Simulation summary

formula, symmetry, system, method, remark, result
β-Si₃N₄, -, "sodium interstitial defect (Naᵢ), charge +1, no free-carrier scattering, 1e20 defects/cm³", PBEsol (partly with r2SCAN force constants) + T-matrix and Boltzmann transport, "the same calculation in r2SCAN missed its lab check on dopants that give free carriers; the defect's scattering is probably a little low; this method makes the pure crystal's conductivity far too high; rough, as an atom is too loosely held to be harmonic", lattice thermal conductivity at 300 K (perpendicular to c) 84.7 W/(m K); lattice thermal conductivity at 300 K (along c) 197 W/(m K)
reaction HCOOH* → HCO* + OH* on Ru(0001) precovered with 2.9 tmm per nm², -, "1.02 nm² cell, tmm: trimethylenemethane", optB88-vdW//rev-vdW-DF2, the same calculation in rev-vdW-DF2 missed its lab check on clean surfaces' barriers; any barrier to entering the layer is left out, energy of the transition state relative to the gas-phase reactant -0.30 eV
gaseous SiF2(hmds), -, name: (bis(trimethylsilyl)amido)difluorosilicon, ωB97M-V//ωB97X-D3(BJ), not checked against measurements, adiabatic electron affinity 2.13 eV
TaN, "P-62m, hexagonal", "vacancy-assisted bismuth migration, on Ta's site, paired with a vacancy of Ta", PBEsol on r2SCAN geometries, not checked against measurements; activation energies built on it missed their lab check, migration barrier (along [001]) 4.82 eV; upper bound on the migration barrier (in all three dimensions) 6.54 eV; top of the highest hop in which the guest moves (above the lowest guest-vacancy pair) 0.34 eV